{"formula": "AgFeSe2", "sg": "Pna21", "xc": "DFT-r2SCAN", "magnetic moment per atom [μB/atom]": 0.00}
{"formula": "CuSc2Se4", "sg": "Fd-3m", "xc": "r2SCAN+rVV10", "magnetic moment per atom [μB/atom]": 0.00}